crystal & space group & theory & absorption threshold for vertical transitions at α = 1 μm⁻¹ [eV] & calculated excess of the optical onset over the energy gap [eV] & absorption threshold for vertical transitions at α = 10 μm⁻¹ [eV] & direct-transition absorption coefficient α(589 nm) [per μm] & ideal PCE at 0.5 μm absorber thickness (direct transitions only) [%] \\
\hline
TlNpF$_{5}$ & Immm, No. 71 & r²SCAN shifted to the HSE06 gap & 4.67 & 0.65 & 6.39 & 0.00 & 0.0 \\
Cs$_{3}$K$_{3}$MnCl$_{8}$ & R$\bar{3}$m, No. 166 & r²SCAN+U+rVV10 shifted to the HSE06 gap & 5.80 & 0.95 & 6.79 & 0.00 & 0.0 \\
Li$_{2}$CaNbF$_{8}$ & I$\bar{4}$, No. 82 & r²SCAN shifted to the HSE06 gap & 4.37 & 1.16 & 8.72 & 0.00 & 0.4 \\
C10H10Cl2N2 & P-1 & r²SCAN+rVV10 shifted to the HSE06 gap & 4.58 & 0.05 & 4.61 & 0.00 & 0.0 \\
Ba$_{3}$YIrO$_{6}$ & R$\bar{3}$c, No. 167 & r²SCAN shifted to the HSE06 gap & 3.43 & 0.00 & 3.57 & 0.00 & 1.6 \\
NiScGaO4 & Imma & r²SCAN+U shifted to the HSE06 gap & 4.96 & 0.90 & 5.27 & 0.00 & 0.0 \\
Cs$_{5}$NaCl$_{6}$ & C2/m, No. 12 & r²SCAN+rVV10 shifted to the HSE06 gap & 6.14 & 0.07 & 6.60 & 0.00 & 0.0 \\
TiGe$_{2}$F$_{8}$ & C2/m, No. 12 & r²SCAN+U+rVV10 shifted to the HSE06 gap & 3.87 & 0.05 & 4.01 & 0.00 & 0.1 \\
TiO(SO$_{4}$) & C2/c, No. 15 & r²SCAN shifted to the HSE06 gap & 4.35 & 0.04 & 4.51 & 0.00 & 0.0 \\
C15H10BrFO3S & P-1 & r²SCAN+rVV10 shifted to the HSE06 gap & 4.29 & 0.15 & 4.43 & 0.00 & 0.0 \\
C$_{4}$H$_{12}$Cl$_{4}$N$_{2}$Pt & Cmce, No. 64 & r²SCAN+rVV10 shifted to the HSE06 gap & 5.06 & 1.37 & 5.30 & 0.00 & 0.0 \\
In2HfBr6 & R-3 & r²SCAN+rVV10 shifted to the HSE06 gap & 3.54 & 0.17 & 3.70 & 0.00 & 1.0 \\